Task: estimate the ωB97M-V//r2SCAN+rVV10 result for the reaction O-Si(nPr)Cl2* + H → O-Si(nPr)Cl* + HCl (ligand's removal by a hydrogen atom; following O-H* + Si(nPr)Cl3 → O-Si(nPr)Cl2* + HCl; the grafted Si is bonded to one O of the surface) on α-cristobalite SiO2(101) with 4.9 single silanols per nm² (1.63 nm² cell) (remark: not checked against measurements).
Answer: barrier height referenced to the adsorbed state 0.95 eV, E_TS relative to separated reactants 0.98 eV, reverse barrier from the adsorbed products 0.71 eV and energetic span δE, max(E_j − E_i) with state j after state i, desorption included 0.98 eV

Task: estimate the r2SCAN+rVV10 result for the reaction Si-H* + BCl3 → Si-BCl2* + HCl (ligand exchange on a hydrogen-ended surface) on Si(111), with one H on each top Si atom (1.15 nm² cell) (remark: not checked against measurements).
Answer: E_act (adsorbed reactants → TS) 1.57 eV, TS energy relative to isolated reactants 1.33 eV, reverse barrier from the adsorbed products 0.85 eV and overall barrier height including desorption, max(E_j − E_i) over all states i and later states j 1.57 eV